First-principles data

amorphous In-Ga-Zn oxide (In:Ga:Zn = 10:1:1), O atom (bonded to 3 In; 3.97 Å from the defect) at interstitial H (charge -1; as a hydroxyl; nearest metals In at 2.6 Å, In at 2.6 Å, In at 2.7 Å, In at 2.8 Å and In at 3.1 Å) | r2SCAN (remark: not checked against measurements; a learned potential made the glass; it may ionize in a larger cell; metals trap two of the electrons, and in HSE06 such forms are almost never as stable as charge +1; without the cell's charged background, about 0.2 eV higher per unit of positive charge; with the core hole its sign may differ) | initial-state O 1s binding-energy shift (relative to its element's mean in the defect-free film) -0.06 eV | initial-state O 1s binding-energy shift (relative to the same atom without the defect) -0.02 eV
amorphous In2O3, O atom (bonded to 4 In; 2.84 Å from the defect) at an O vacancy holding two H (charge +2; as one H on metal and a hydroxyl; the missing O was bonded to 3 In; nearest metals In at 2.2 Å, In at 2.3 Å, In at 2.4 Å, In at 3.2 Å and In at 3.2 Å) | r2SCAN (remark: not checked against measurements; a learned potential made the glass; without the cell's charged background, about 0.2 eV higher per unit of positive charge; with the core hole its sign may differ) | initial-state O 1s binding-energy shift (relative to its element's mean in the defect-free film) 0.51 eV | initial-state O 1s binding-energy shift (relative to the same atom without the defect) 0.14 eV
In-Ga-O in the amorphous phase (In:Ga at. ratio 2:1), O atom (neighbours Ga at 1.99 Å (which has 5 O), In at 2.15 Å (5 O), In at 2.22 Å (6 O), In at 2.23 Å (5 O); 2.49 Å from the defect) at an O vacancy holding one H (charge +1; as H on metal; the missing O was bonded to 4 In; nearest metals In at 2.0 Å, In at 2.2 Å, In at 2.3 Å, In at 2.6 Å and In at 3.6 Å) | r2SCAN (remark: not checked against measurements; a learned potential made the glass; without the cell's charged background, about 0.2 eV higher per unit of positive charge; with the core hole its sign may differ) | initial-state O 1s binding-energy shift (relative to its element's mean in the defect-free film) 0.46 eV | initial-state O 1s binding-energy shift (relative to the same atom without the defect) 0.47 eV
amorphous In-Zn oxide (In:Zn = 1:2), O atom (bonded to 2 In and 2 Zn; 3.44 Å from the defect) at interstitial H (charge -1; as a hydroxyl; nearest metals In at 2.5 Å, In at 2.6 Å, In at 2.8 Å, In at 2.9 Å and In at 3.3 Å) | r2SCAN (remark: not checked against measurements; a learned potential made the glass; metals trap two of the electrons, and in HSE06 such forms are almost never as stable as charge +1; includes a lasting rearrangement of the glass; without the cell's charged background, about 0.2 eV higher per unit of positive charge; with the core hole its sign may differ) | initial-state O 1s binding-energy shift (relative to its element's mean in the defect-free film) -0.14 eV | initial-state O 1s binding-energy shift (relative to the same atom without the defect) 0.08 eV
amorphous In-Ga-Zn-O (In:Ga:Zn = 2:3:1), O atom (bonded to 2 In and 2 Ga; 2.73 Å from the defect) at interstitial H (charge -1; as H on metal; nearest metals Ga at 1.5 Å, Ga at 2.4 Å, Ga at 2.8 Å, Ga at 3.1 Å and Ga at 3.3 Å) | r2SCAN (remark: not checked against measurements; a learned potential made the glass; usually not the lowest form at this charge; includes a lasting rearrangement of the glass; without the cell's charged background, about 0.2 eV higher per unit of positive charge; with the core hole its sign may differ) | initial-state O 1s binding-energy shift (relative to its element's mean in the defect-free film) 0.31 eV | initial-state O 1s binding-energy shift (relative to the same atom without the defect) -0.37 eV
In-Zn-O in the amorphous phase (In:Zn at. ratio 2:1), O atom (bonded to 4 Zn; 3.02 Å from the defect) at interstitial H (charge -1; as a hydroxyl; nearest metals Zn at 2.3 Å, Zn at 2.4 Å, Zn at 2.7 Å, In at 2.7 Å and In at 3.0 Å) | r2SCAN (remark: not checked against measurements; a learned potential made the glass; it may ionize in a larger cell; metals trap two of the electrons, and in HSE06 such forms are almost never as stable as charge +1; without the cell's charged background, about 0.2 eV higher per unit of positive charge; with the core hole its sign may differ) | initial-state O 1s binding-energy shift (relative to its element's mean in the defect-free film) 0.07 eV | initial-state O 1s binding-energy shift (relative to the same atom without the defect) 0.18 eV
amorphous In-Ga-Zn oxide (In:Ga:Zn = 1:1:2), O atom (bonded to 2 In and 1 Ga; 3.67 Å from the defect) at interstitial H (charge -1; as a hydroxyl; nearest metals Zn at 2.4 Å, In at 2.6 Å, In at 2.7 Å, Ga at 2.9 Å and Zn at 2.9 Å) | r2SCAN (remark: not checked against measurements; a learned potential made the glass; it may ionize in a larger cell; metals trap two of the electrons, and in HSE06 such forms are almost never as stable as charge +1; includes a lasting rearrangement of the glass; without the cell's charged background, about 0.2 eV higher per unit of positive charge; with the core hole its sign may differ) | initial-state O 1s binding-energy shift (relative to its element's mean in the defect-free film) 0.19 eV | initial-state O 1s binding-energy shift (relative to the same atom without the defect) 0.18 eV
a-InGaZnO4 at a low density of 5.24 g/cm³, O atom (bonded to 2 Ga and 1 Zn; 2.81 Å from the defect) at an O vacancy with one H 4.2 Å away (charge -1; as H on metal; the missing O was bonded to 2 In and 1 Zn; the metals nearest to the vacant site are In at 1.6 Å, In at 1.8 Å, Zn at 2.2 Å, Zn at 2.6 Å and In at 3.4 Å) | r2SCAN (remark: not checked against measurements; a learned potential made the glass; metals trap two of the electrons, and in HSE06 such forms are almost never as stable as charge +1; without the cell's charged background, about 0.2 eV higher per unit of positive charge; with the core hole its sign may differ) | initial-state O 1s binding-energy shift (relative to its element's mean in the defect-free film) -0.49 eV | initial-state O 1s binding-energy shift (relative to the same atom without the defect) -0.22 eV
amorphous Ga2O3, O atom (bonded to 3 Ga; 3.17 Å from the defect) at an O vacancy (charge 0; the missing O was bonded to 3 Ga; nearest metals Ga at 1.4 Å, Ga at 1.7 Å, Ga at 2.5 Å, Ga at 3.3 Å and Ga at 3.4 Å) | r2SCAN (remark: not checked against measurements; a learned potential made the glass; with the core hole its sign may differ) | initial-state O 1s binding-energy shift (relative to its element's mean in the defect-free film) -0.27 eV | initial-state O 1s binding-energy shift (relative to the same atom without the defect) -0.14 eV
amorphous In-Ga-Zn-O (In:Ga:Zn = 2:1:3), O atom (of a hydroxyl; neighbours Ga at 2.02 Å (which has 6 O), Zn at 2.08 Å (4 O); H at 0.987 Å; 0.99 Å from the defect) at interstitial H (charge +1; as a hydroxyl; nearest metals Zn at 2.3 Å, Ga at 2.5 Å, Ga at 2.6 Å, In at 2.6 Å and In at 2.9 Å) | r2SCAN (remark: not checked against measurements; a learned potential made the glass; without the cell's charged background, about 0.2 eV higher per unit of positive charge; with the core hole its sign may differ) | initial-state O 1s binding-energy shift (relative to its element's mean in the defect-free film) 0.63 eV | initial-state O 1s binding-energy shift (relative to the same atom without the defect) 1.20 eV
amorphous In-Zn oxide (In:Zn = 1:5), O atom (bonded to 4 Zn; 3.78 Å from the defect) at an O vacancy (charge 0; the missing O was bonded to 1 In and 3 Zn; nearest metals Zn at 1.6 Å, Zn at 2.1 Å, Zn at 2.3 Å, In at 2.6 Å and Zn at 3.3 Å) | r2SCAN (remark: not checked against measurements; a learned potential made the glass; with the core hole its sign may differ) | initial-state O 1s binding-energy shift (relative to its element's mean in the defect-free film) 0.20 eV | initial-state O 1s binding-energy shift (relative to the same atom without the defect) -0.04 eV
amorphous In-Ga-Zn-O (In:Ga:Zn = 5:1:6), O atom (bonded to 2 In and 2 Zn; 4.00 Å from the defect) at interstitial H (charge -1; as a hydroxyl; nearest metals Zn at 2.4 Å, Zn at 2.4 Å, In at 2.6 Å, In at 2.7 Å and Ga at 3.1 Å) | r2SCAN (remark: not checked against measurements; a learned potential made the glass; it may ionize in a larger cell; metals trap two of the electrons, and in HSE06 such forms are almost never as stable as charge +1; without the cell's charged background, about 0.2 eV higher per unit of positive charge; with the core hole its sign may differ) | initial-state O 1s binding-energy shift (relative to its element's mean in the defect-free film) 0.07 eV | initial-state O 1s binding-energy shift (relative to the same atom without the defect) 0.14 eV